Crystal & Symmetry & Method & Remark & Formation energy per atom [eV atom⁻¹] \\
\hline
Ti$_3$O & Cmmm, #65 & DFT-PBEsol & - & -1.5 \\
HgPbF$_6$ & R$\bar{3}$, #148 & DFT-PBEsol & - & -1.7 \\
Cs$_2$La$_2$ZnCdTe$_6$ & Amm2, #38 & DFT (LDA) & doubtful: it includes the strain energy of another functional's geometry & -1.1 \\
Ti$_2$NbN$_3$ & I4/mmm, #139 & DFT (LDA) & - & -1.9 \\
BaNbAuAs$_2$ & I$\bar{4}$m2, #119 & AM05 & - & -0.6 \\
α-NaFeO2-type SrHfN$_2$ & R$\bar{3}$m, #166 & DFT (r2SCAN) & - & -1.7 \\
Hg$_3$MgSe$_2$Te$_2$ & R3m, #160 & optPBE-vdW & - & -0.3 \\
V$_5$Co & Cmmm, #65 & SevenNet-l3i5 (machine-learned potential) & - & -0.1 \\
Hf$_3$Ni$_6$Zn$_2$Ga & Immm, #71 & vdW-DF-cx & doubtful: it includes the strain energy of another functional's geometry & -0.5 \\
ordered Mg$_{0.5}$Hg$_{0.5}$O & Pmmn, #59 & DFT (r2SCAN) & - & -1.6 \\
GaAlO$_3$ & R32, #155 & DFT-PBEsol & - & -2.5 \\
GaAl4P2As3 & R3m & DFT (LDA) & doubtful: it includes the strain energy of another functional's geometry & -0.5 \\